Within HSE06 on r²SCAN+rVV10 geometries, non-polar orthorhombic (Pbcn) HfO2 with Ca on 6.25% of the cation sites and Nb on 12.5% of the cation sites (stress-free, one quasi-random Hf26Nb4Ca2O64 cell) (remark: not checked against measurements) is found to have a theoretical band gap (counting any defect levels) of 4.70 eV.

Bi-substituted diamond (Fd-3m, Bi/(Bi+C) = 0.781%, Bi content 1.4×10²¹ cm⁻³) (periodic dopants in the neutral charge state, lattice vectors of the r2SCAN-relaxed undoped host, spin-orbit effects omitted) was studied in TASK on r²SCAN geometries (remark: not checked against measurements; its carriers are neither clearly free nor bound), where its dopant scattering potential for electrons (rms matrix element times cell volume, between states 0.88 Å⁻¹ apart and 0.00 eV from the band edge) equals 13 eV Å³.

the vapor-phase conversion of W(CO)5 into WH(PH2)(CO)5 via PH3 oxidative addition was studied in PW6B95-D3(BJ)//ωB97X-D3(BJ) (remark: the same calculation in ωB97M-V missed its lab check on transition metals' reaction enthalpies; a species has a lower, rearranged form), where its reaction enthalpy at 298 K equals -37.3 kJ/mol.

Within r²SCAN+rVV10, the removal of one surface atom as SiF4(g) on α-quartz SiO2(0001) after exchange of 3.5 O/nm² for F at a F:O ratio of 2:1, starting from the bare siloxane termination (simulation cell with a 1.44 nm² cross-section parallel to the surface) (remark: not checked against measurements; a rebuilt layer, which a real surface needn't reach; an upper bound) is found to have a removal energy (at the easiest site found, with any ligands taken from the surface) of 4.41 eV.

Within RPBE, an O vacancy near the interface of SiO2 on strain-relaxed Si0.25Ge0.75(001) (0.1 Å into the Si0.25Ge0.75 from interface 1, total charge 0, reaction: Si-Si + HF → Si-F + H-Si) (remark: one path at one site in one model; an end point may not be fully relaxed; the path dips below its end; not checked against measurements) is found to have a reverse barrier of 1.38 eV.

The ligand transfer O* + MoF6 → O-MoF5* + F*, which hands F to a top Ti atom (originally bonded to 5 O) on pristine rutile TiO2(110) (simulation cell with a 1.15 nm² cross-section parallel to the surface) was studied in r²SCAN+rVV10 (remark: not checked against measurements; a barrierless path may exist; sensitive to the slab's thickness), where its transition-state energy (relative to the separated reactants) equals -0.40 eV and its reverse barrier equals 1.39 eV.

A substitutional vanadium impurity at the Si site paired with a substitutional As impurity at the Si site in 4H-SiC (4H polytype, charge +1, spin 1/2, on the hexagonal site of Si and the quasi-cubic site of Si, about Cs symmetry, nucleus: Si with 4 C at 1.87 to 1.89 Å, 3.11 Å from the atom with the most spin, mean of 2 alike) was studied in HSE, where its net spin on the atom (in its Voronoi cell) equals 0.004 electrons, its net s spin on the atom (in its PAW sphere) equals 0.001 electrons and its net p spin on the atom (in its PAW sphere) equals 0.002 electrons.

A free-standing [0001] nanowire (d = 1.25 nm) of Pt2Al3 (P-3m1) (wire stoichiometry Al24Pt16, 40 atoms in the 1D unit cell) was studied in r²SCAN (remark: not checked against measurements), where its excess energy over the bulk crystal (0 K) equals 0.543 eV/atom and its excess energy per nominal surface area (0 K) equals 1.71 J/m².

zb-ZnS:Ca with Ca on 16.7% of cation sites (zero stress, one Zn40Ca8S48 special quasirandom structure (SQS)) was studied in r²SCAN+rVV10 (remark: not checked against measurements), where its energy relative to the wurtzite phase equals 10.0 meV per formula unit.

the [Fe(C6H6O7)(H2O)3] species in an aqueous medium (octahedral, quintet, ligand bound by 1 alcohol OH and 2 carboxyl O, protonated at carboxyl O and coordinated alcohol O; ligand, in any protonation state: citrate) was studied in B3LYP-D4/C-PCM with no outer waters, where its highest harmonic wavenumber equals 3834 cm-1.

A P atom (bonded to 3 H, and to Cu of the surface) of intact adsorbed PH3 on bare Cu(100) slab (adsorbate coverage of 0.99 per nm²) was studied in r²SCAN+rVV10, where its bond length P-H equals 1.41 Å, its bond length P-Cu (to the surface) equals 2.22 Å and its height above the adsorbate-free surface's top heavy atom equals 2.3 Å.

Within RPBE + harmonic transition-state theory on rescaled r²SCAN geometries and vibrations, Cl migration by the interstitial mechanism in TiB2 (P6/mmm) (in the fastest direction, within the (001) plane, under 1 bar of Cl2, as if the solution stayed dilute and no compound formed) (remark: not checked against measurements; one hop wasn't confirmed by a DFT saddle, so a barrier may be higher) is found to have a log10 of the permeability in atoms/(m s) (100 °C) of -157.9, a log10 of the permeability in atoms/(m s) (400 °C) of -79.8 and a log10 of the permeability in atoms/(m s) (800 °C) of -43.6.

An O atom (of a hydroxyl; neighbours Zn at 1.95 Å (which has 4 O), Zn at 2.00 Å (4 O); H at 0.983 Å; 0.98 Å from the defect) at interstitial H (charge +1; as a hydroxyl; nearest metals Zn at 2.4 Å, Zn at 2.6 Å, Zn at 3.1 Å, Ga at 3.1 Å and Zn at 3.1 Å) in Ga-Zn-O in the amorphous phase (Ga:Zn at. ratio 1:5) was studied in LAK ΔSCF on r²SCAN geometries (remark: a learned potential made the glass; without the cell's charged background, about 0.2 eV higher per unit of positive charge), where its core-level O 1s binding-energy shift (relative to its element's mean in the defect-free film) equals 1.50 eV.

Within r²SCAN, a substitutional Ce impurity at the Al site (Ce(Al)) in ordered In0.5Al0.5P (P-4m2) is found to have a distance from the Ce atom to its nearest neighbour, P (charge +1) of 2.67 Å, a displacement of the Ce atom from the lattice site (charge +1) of 0.44 Å, a distance from the Ce atom to its nearest neighbour, P (charge 0) of 2.77 Å and a displacement of the Ce atom from the lattice site (charge 0) of 0.04 Å.

Within ωB97M-V/C-PCM//B3LYP-D4, the aqueous oxidation of the Si-C bond of Si(OH)F2-CH3 (a cluster model of a low-k organosilicate) by peracetic acid (3 further explicit waters, etchant at 1 mol/L, multistep oxidation) (remark: this method missed its lab check; the change with temperature is unreliable; probably too high, as this functional overestimates saddles with a long O-O bond) is found to have a log10 of the Eyring rate per bond in s⁻¹ (80 °C, 1 mol/L of etchant) of -8.8.

Within r²SCAN ΔSCF on r²SCAN+rVV10 geometries, a Si atom (in C4H12NSi; bonded to 2 H and N, and to O of the surface) of the adsorbed product of the step O-H* + SiH2(NEt2)2 → O-SiH2(NEt2)* + HNEt2 on Si(100)-(2×1):H,OH with one of each on every dimer and all OH along the same edge of the row (adsorbate coverage of 0.85 per nm²) (remark: not checked against measurements; the surface is metastable, as it has a lower form; the product may have lower forms) is found to have a core-level Si 2p3/2 binding-energy shift (relative to Si bonded to 2 H and 2 N in gaseous SiH2(NEt2)2) of -0.01 eV, an initial-state part of the Si 2p3/2 shift (relative to Si bonded to 2 H and 2 N in gaseous SiH2(NEt2)2) of 1.20 eV and a final-state (screening) part of the Si 2p3/2 shift (relative to Si bonded to 2 H and 2 N in gaseous SiH2(NEt2)2) of -1.21 eV.